First-principles data

The (101) surface of Pd3CuGa2 (P4/mmm) (11.7 Å thick) was studied in r²SCAN, where its work function equals 4.4 eV. A nanosheet of Zr2NbSe6 (C2/m) (layer count 1) was studied in r2SCAN+D3(BJ) (remark: doubtful), where its work function equals 5.2 eV. A neutral tungsten vacancy (VW) in a sheet of NbWS2Te2 (calculated in a cell of 36 atoms) was studied in HISS (remark: doubtful), where its work function equals 5.3 eV. Within r²SCAN, the (010) surface of Ba2AuCu (Amm2) (11.3 Å thick) is found to have a work function of 2.8 eV.